Calculated properties

| formula | space group | case | theory | isotropic ¹³C hyperfine coupling a [MHz] | axial ¹³C hyperfine coupling b (A∥ = a + 2b) [MHz] | net spin on the atom (in its Voronoi cell) [electrons] | net p spin on the atom (in its PAW sphere) [electrons] |
|---|---|---|---|---|---|---|---|
| 3C-silicon carbide | F-43m | Zn_Si, 3C polytype, charge 0, spin 1, about C3v symmetry, nucleus: C with 3 Si at 1.84 Å and 1 Zn at 1.96 Å, 3.36 Å from the atom with the most spin | HSE06 | -3.56 | -1.13 | 0.029 | 0.018 |